First-principles data

According to DFT (r2SCAN), triclinic YLa₃S₈ (P1) has a polycrystalline shear wave velocity of 2.324 km s⁻¹ and a Debye temperature from elastic constants of 263.5 K. At the DFT (PBEsol) level, orthorhombic TiLaC (Pmmn) shows a polycrystalline shear wave velocity of 2.415 km s⁻¹ and a Debye temperature from elastic constants of 294.1 K. At the DFT (PBEsol) level, monoclinic PbSnGe₄S₂Te₄ (Cm) shows a polycrystalline shear wave velocity of 2.086 km s⁻¹ and a Debye temperature from elastic constants of 232.9 K. At the DFT (PBEsol) level, cubic Cd₄SeO₃ (P-43m) shows a polycrystalline shear wave velocity of 1.416 km s⁻¹ and a Debye temperature from elastic constants of 180.5 K.